Computed values

crystal, system, functional, d(N–C) at the TS (bond formed) [angstrom], d(H–C) at the TS (bond formed) [angstrom], transition-state interatomic distance of the N–H bond broken in the reaction [angstrom], lower bound on the imaginary frequency of the transition state [cm⁻¹]
otherwise H-covered diamond(110), "reaction NH3(g) → NH2* + H* (dissociative adsorption) at two bonded surface atoms (bare C and bare C), 1.07 nm² cell", r2SCAN+rVV10, 1.83, 2.08, 1.04, 360